First-principles data

RbCaIrH6 [F-43m] by DFT-LDA (remark: without LO-TO splitting) → highest Γ-point phonon frequency 2016 cm^-1
Ba₂BiO₆Ta [C2/m], (100)-plane biaxial strain: +1% by GGA-PBEsol (remark: without LO-TO splitting) → highest Γ-point phonon frequency 747 cm^-1
cubic Laves phase Co₂Nb, +3% [111] uniaxial strain by SevenNet-0 (machine-learned potential) (remark: without LO-TO splitting) → highest Γ-point phonon frequency 294 cm^-1
L12 Ir₃Zr by GGA-PBEsol (remark: without LO-TO splitting) → highest Γ-point phonon frequency 211 cm^-1
CInZr₂ [R3m] by HSEsol (remark: without LO-TO splitting) → highest Γ-point phonon frequency 602 cm^-1
Pd₂ReTi₃ [P4/mmm], at the lattice parameters of Ti₃ReNi₂ by GGA-PBEsol (remark: without LO-TO splitting) → highest Γ-point phonon frequency 337 cm^-1
Ga₂NSb [P4̄m2] by GGA-PBEsol (remark: without LO-TO splitting) → highest Γ-point phonon frequency 448 cm^-1
CoTi₃ [Immm], +3% shear, axes [100] and [001] by MEAM (force field) (remark: doubtful: it relaxed to a cell whose proportions differ from the given one's by over 8%; without LO-TO splitting) → highest Γ-point phonon frequency 320 cm^-1